Simulation summary

Within DFT (PBEsol), Cu6Ge2S (P-62m) is found to have a formation energy per atom of 0.08 eV/atom.
Within WC, Br4ORbV (C2, #5) is found to have a calculated band gap of 0.67 eV.
AlAuNi2 (P4/mmm, #123) was studied in HSE12s, where its frequency of the lowest Γ-point optical mode (negative values denote imaginary frequencies) equals 123.4 cm-1.
Ni3In2Se2 (R-3m) was studied in GAM, where its calculated band gap equals 0.00 eV.
Within r²SCAN-L, ordered Sn0.5Ge0.5P (I-42d, #122) is found to have a V/N of 22.9 Å³/atom.
Within DD-r²SCANH, Cs3S2Se2Ta (Fmm2, #42) is found to have a calculated E_g (direct) of 4.581 eV.
NSn2Zn (C2/m, #12) was studied in PET-MAD-S 1.6 (machine-learned potential), where its formation energy per atom equals 0.48 eV/atom.
Within HSE06 hybrid DFT, C4Ti4V3W (R3m, #160) is found to have a formation energy per atom of -0.57 eV/atom.